B3LYP gives a neutral missing tellurium atom (site 2 of 3) in ordered MoSe₀.₅Te₁.₅ (space group P3m1, trigonal) (24-atom cell) (remark: doubtful: the run may have ended in a false, metastable or unconverged electronic or spin state) a theoretical highest occupied to lowest unoccupied eigenvalue gap of 0.000 eV, a total magnetization of the cell of 0.500 μ_B and a maximum atom-resolved spin moment of 0.232 μ_B.

PBE gives the In₂AlAs₃(100) surface (space group I4̄m2, tetragonal) (6.3 Å film) (remark: doubtful: it includes the strain energy of another functional's geometry) a γ_surf of 0.56 J/m^2.